[r2SCAN meta-GGA] Ir3Si2 (space group P-3m1), (10-11) surface: surface energy = 2.3 J/m²
[r2SCAN meta-GGA] Ag₂MgGeO₄ (space group Pc, No. 7), (101̄) slab (remark: may be polar): surface energy = 0.9 J/m²
[r²SCAN+rVV10] Hg5Te4Se (space group R3m), (11-20) surface: surface energy = 0.2 J/m²
[r2SCAN meta-GGA] half-Heusler ZrIrAs (space group F-43m), (100) surface: surface energy = 2.0 J/m²
[r2SCAN meta-GGA] Zn2GeS4 (space group Pmn21), (110) surface: surface energy = 0.4 J/m²
[r2SCAN meta-GGA] V3Cr2B6 (space group Cmmm), (131) surface, no spin: surface energy = 2.9 J/m²
[DFT (PBEsol)] Mg₂Ni₇ (space group C2/m, No. 12), (001) slab: surface energy = 2.0 J/m²
[r2SCAN meta-GGA] PbSb2O6-type CaSb2O6 (space group P-31m), (10-11) surface: surface energy = 1.1 J/m²